First-principles data

the reaction OC(O)CHC(O)O* + O* → OC(O)CC(O)O* + OH* on Pt(111)
functional: harmonic transition-state theory on rev-vdW-DF2
remark: this method missed its lab check on barriers
200 °C forward rate constant per site at unit coverages, log10(k/s⁻¹): -1.4
300 °C forward rate constant per site at unit coverages, log10(k/s⁻¹): 1.1
400 °C forward rate constant per site at unit coverages, log10(k/s⁻¹): 3.0
base-10 logarithm of the per-site reverse rate constant in s⁻¹ at 300 °C and unit coverages: 1.4

ScAl in Pm-3m, one Ar atom captured by the Sc monovacancy
functional: r2SCAN+rVV10 on rescaled r2SCAN geometries
remark: not checked against measurements
log10 of the vacancy concentration per host atom required to trap 50% of the Ar at 100 °C: -51.1
log10 of the vacancy concentration per host atom required to trap 50% of the Ar at 400 °C: -28.5
log10 of the vacancy concentration per host atom required to trap 50% of the Ar at 800 °C: -18.0

α-Al2O3 in R-3c, C on Al's site next to La on Al's site, charge +2, spin 1/2, about C1 symmetry, nucleus: Al with 5 O at 1.79 to 1.97 Å, 2.69 Å from the atom with the most spin
functional: HSE06 hybrid DFT
remark: the isotropic part lacks core polarization
a_iso(²⁷Al): -11.5 MHz
b(²⁷Al) = (A∥ − A_iso)/2: 0.70 MHz

Si vacancy defect near the (001) Si/HfO2 interface, 0.3 Å into the Si from interface 2, the lower (001) face of Si against HfO2, at a site bonded to 2 O + 2 Si
functional: HSE06 hybrid DFT
remark: one site in one model; shallow levels aren't counted; includes a wider rearrangement of the stack
charge state of lowest formation energy with EF at the silicon valence band edge: 2 e
equilibrium charge state at EF = EC in Si: 0.00 e